{"compound": "Nb12GaAl3", "space_group": "Pmmm", "method": "DFT (r2SCAN)", "average volume per atom [A^3/atom]": 17.3}
{"compound": "tetragonal perovskite SrHfO3", "system": "K_Sr", "method": "r2SCAN, against HSE06's band edges", "acceptor level above the VBM [eV]": 0.78, "deepest defect transition level, from the nearer of the VBM and CBM [eV]": 0.78}